Relaxed structures from a DFT study of Ni substituting for Al at the coincidence interface of Al3Sc(111) with two sheets of graphene

They can include metastable forms and reference structures, such as a clean host or a free molecule. Learned potentials proposed many of the starting structures, and made any amorphous part.

A slab (Al53C64NiSc18), relaxed in r2SCAN+rVV10 with the first 44 atoms held:
136
Lattice="8.6554 4.9972 0 -8.6554 4.9972 0 0 0 32.02" pbc="T T F"
C -2.894 2.493 9.842
C 4.319 4.992 9.841
C 5.761 4.992 9.842
C 3.598 6.241 9.842
C 6.482 6.241 9.841
C 4.319 7.49 9.841
C -0.731 1.244 9.855
C 2.155 1.244 9.86
C -0.009 2.493 9.859
C 1.433 2.492 9.864
C 4.319 2.493 9.859
C -5.058 3.741 9.855
C -2.172 3.741 9.856
C -0.73 3.742 9.86
C 2.155 3.742 9.866
C 3.598 3.743 9.855
C 6.482 3.743 9.856
C -7.221 4.992 9.864
C -4.337 4.991 9.866
C -2.893 4.991 9.867
C -0.01 4.992 9.865
C 1.433 4.992 9.867
C 8.646 4.992 9.866
C -5.058 6.242 9.864
C -2.172 6.242 9.865
C -0.73 6.241 9.863
C 2.155 6.242 9.856
C -2.894 7.49 9.86
C -0.008 7.489 9.865
C 1.434 7.49 9.86
C -0.73 8.739 9.867
C 2.155 8.739 9.859
Al -2.2 2.061 13.476
Al 0.738 2.064 13.467
Al -6.503 4.604 13.467
Al -0.728 4.604 13.467
Al 5.04 4.607 13.476
Al -5.081 7.057 13.467
Al -2.149 7.057 13.467
Al 0.686 7.061 13.467
Al 3.625 7.058 13.476
Sc -3.615 4.575 13.609
Sc 2.155 4.575 13.609
Sc 7.925 4.575 13.609
C -2.042 1.255 6.479
C 0.843 1.254 6.48
C -4.205 2.504 6.479
C -1.321 2.503 6.479
C 0.122 2.504 6.48
C 3.007 2.503 6.48
C -6.369 3.753 6.48
C -3.485 3.753 6.479
C -2.042 3.753 6.48
C 0.843 3.753 6.48
C 2.286 3.753 6.48
C 5.17 3.753 6.479
C -8.533 5.002 6.481
C -5.649 5.002 6.48
C -4.205 5.002 6.481
C -1.321 5.002 6.48
C 0.122 5.002 6.481
C 3.007 5.002 6.479
C 4.45 5.002 6.479
C 7.334 5.002 6.48
C -6.369 6.252 6.481
C -3.485 6.251 6.481
C -2.042 6.252 6.481
C 0.843 6.251 6.48
C 2.286 6.252 6.479
C 5.17 6.251 6.478
C -4.205 7.501 6.48
C -1.321 7.501 6.48
C 0.122 7.501 6.481
C 3.007 7.501 6.479
C 0.843 8.75 6.48
C -2.042 8.75 6.48
Al 0.732 0.429 15.911
Al -3.619 2.885 15.909
Al 2.154 2.886 15.911
Al -5.083 5.428 15.91
Al -2.151 5.431 15.907
Al 0.689 5.429 15.908
Al 3.613 5.425 15.912
Al 6.458 5.426 15.909
Al -0.732 7.889 15.912
Sc -0.732 2.916 15.969
Sc 5.035 2.915 15.977
Sc 2.151 7.916 15.977
Al -0.734 1.251 18.304
Sc 2.154 1.25 18.316
Al 3.589 3.746 18.315
Al -5.065 3.754 18.313
Al -2.179 3.753 18.296
Al 0.712 3.754 18.304
Al 6.482 3.757 18.305
Al 2.149 6.247 18.304
Sc 5.031 6.249 18.302
Al -3.623 6.254 18.313
Sc -0.736 6.256 18.301
Al 0.71 8.757 18.314
Sc -3.609 4.58 20.636
Al -2.187 2.089 20.662
Al 0.697 2.094 20.659
Al -0.74 4.593 20.66
Sc 2.146 4.579 20.669
Al 5.028 4.581 20.662
Sc 7.926 4.595 20.668
Al -2.186 7.089 20.669
Al 0.708 7.094 20.665
Al 3.585 7.091 20.669
Al -6.461 4.628 20.76
Al -5.079 7.023 20.765
Sc -0.755 2.936 22.984
Al 2.178 2.874 23.04
Sc 5.04 2.955 23.014
Al -3.686 3.052 23.04
Al -7.889 5.424 23.037
Ni -5.1 5.446 23.023
Al -2.319 5.418 23.038
Al 0.711 5.393 23.04
Al 3.553 5.407 23.04
Al 6.507 5.431 23.041
Sc 2.126 7.903 23.014
Al -0.742 7.964 23.04
Sc -0.775 6.263 25.305
Sc 5.01 6.285 25.304
Sc 2.126 1.272 25.37
Al -5.06 3.846 25.352
Al -3.696 6.208 25.354
Al -0.762 1.256 25.481
Al -2.203 3.773 25.477
Al 0.698 3.782 25.474
Al 3.549 3.799 25.489
Al 6.477 3.803 25.481
Al 2.111 6.233 25.483
Al 0.65 8.772 25.491

A slab (Al53C64NiSc18), relaxed in r2SCAN+rVV10 with the first 44 atoms held:
136
Lattice="8.6554 4.9972 0 -8.6554 4.9972 0 0 0 32.02" pbc="T T F"
C -2.894 2.493 9.842
C 4.319 4.992 9.841
C 5.761 4.992 9.842
C 3.598 6.241 9.842
C 6.482 6.241 9.841
C 4.319 7.49 9.841
C -0.731 1.244 9.855
C 2.155 1.244 9.86
C -0.009 2.493 9.859
C 1.433 2.492 9.864
C 4.319 2.493 9.859
C -5.058 3.741 9.855
C -2.172 3.741 9.856
C -0.73 3.742 9.86
C 2.155 3.742 9.866
C 3.598 3.743 9.855
C 6.482 3.743 9.856
C -7.221 4.992 9.864
C -4.337 4.991 9.866
C -2.893 4.991 9.867
C -0.01 4.992 9.865
C 1.433 4.992 9.867
C 8.646 4.992 9.866
C -5.058 6.242 9.864
C -2.172 6.242 9.865
C -0.73 6.241 9.863
C 2.155 6.242 9.856
C -2.894 7.49 9.86
C -0.008 7.489 9.865
C 1.434 7.49 9.86
C -0.73 8.739 9.867
C 2.155 8.739 9.859
Al -2.2 2.061 13.476
Al 0.738 2.064 13.467
Al -6.503 4.604 13.467
Al -0.728 4.604 13.467
Al 5.04 4.607 13.476
Al -5.081 7.057 13.467
Al -2.149 7.057 13.467
Al 0.686 7.061 13.467
Al 3.625 7.058 13.476
Sc -3.615 4.575 13.609
Sc 2.155 4.575 13.609
Sc 7.925 4.575 13.609
C 0.055 0.136 6.479
C -2.109 1.386 6.478
C 0.775 1.385 6.479
C 2.218 1.386 6.479
C -4.273 2.635 6.478
C -1.389 2.634 6.478
C 0.055 2.635 6.479
C 2.939 2.635 6.479
C 4.382 2.635 6.479
C -6.437 3.884 6.479
C -3.553 3.884 6.479
C -2.109 3.884 6.479
C 0.775 3.884 6.479
C 2.218 3.884 6.479
C 5.103 3.884 6.478
C 6.546 3.884 6.478
C -5.716 5.133 6.479
C -4.273 5.133 6.479
C -1.389 5.133 6.479
C 0.055 5.134 6.479
C 2.939 5.133 6.478
C 4.382 5.133 6.477
C 7.267 5.133 6.478
C -3.553 6.382 6.479
C -2.109 6.383 6.479
C 0.775 6.382 6.479
C 2.218 6.383 6.478
C 5.103 6.382 6.477
C -1.389 7.632 6.479
C 0.055 7.632 6.479
C 2.939 7.632 6.478
C 0.775 8.881 6.479
Al 0.732 0.431 15.908
Al -3.617 2.887 15.91
Al 2.152 2.886 15.909
Al -5.082 5.427 15.908
Al -2.152 5.427 15.907
Al 0.689 5.426 15.909
Al 3.618 5.429 15.909
Al 6.46 5.427 15.91
Al -0.733 7.883 15.91
Sc -0.731 2.915 15.979
Sc 5.038 2.916 15.971
Sc 2.151 7.912 15.972
Al -0.736 1.252 18.31
Sc 2.149 1.254 18.302
Al -5.063 3.752 18.305
Al -2.18 3.753 18.309
Al 0.709 3.755 18.311
Al 3.589 3.756 18.305
Al 6.478 3.753 18.309
Sc -0.736 6.248 18.304
Al -3.619 6.251 18.304
Al 2.15 6.252 18.309
Sc 5.037 6.253 18.304
Al 0.703 8.751 18.305
Al -2.182 2.088 20.674
Al 0.712 2.087 20.676
Al 3.592 2.098 20.662
Al -6.512 4.582 20.661
Sc -3.626 4.591 20.668
Al -0.736 4.591 20.674
Sc 2.152 4.595 20.678
Al 5.034 4.587 20.671
Sc 7.916 4.583 20.678
Al -2.176 7.083 20.674
Al 0.707 7.087 20.67
Al 3.596 7.087 20.673
Sc -0.737 2.924 23.026
Sc 5.028 2.922 23.017
Al -5.066 5.423 23.025
Sc 2.147 7.929 23.014
Al 0.682 0.403 23.056
Al -3.61 2.96 23.078
Al 2.157 2.96 23.057
Al -2.201 5.394 23.078
Al 0.734 5.421 23.061
Al 3.575 5.421 23.078
Al 6.491 5.4 23.061
Al -0.743 7.94 23.078
Ni -2.216 3.775 25.016
Sc -6.484 6.245 25.336
Al -0.725 1.243 25.432
Al -4.942 3.788 25.423
Al 0.73 3.761 25.432
Al -3.584 6.135 25.424
Sc -0.74 6.23 25.385
Sc 5.058 6.277 25.386
Al 3.576 3.774 25.518
Al 6.502 3.758 25.531
Al 2.162 6.24 25.531
Al 0.688 8.762 25.522
